Computed values

formula; case; functional; remark; Al 2p3/2 CLS relative to the substrate component [eV]; Al 2p3/2 initial-state shift vs. the substrate line [eV]; Al 2p3/2 core-level shift from the substrate line (final-state part only) [eV]
a-Al2O3 (7.2 F/nm²); "surface Al atom (bonded to 2 F and 3 O; 1.5 Å below the surface's top heavy atom)"; r²SCAN ΔSCF on r²SCAN+rVV10 geometries; "its lab check passed, but had no case like this; one small patch, and a learned potential made the glass; the surface is metastable, as it has a lower form"; -0.10; -0.58; 0.48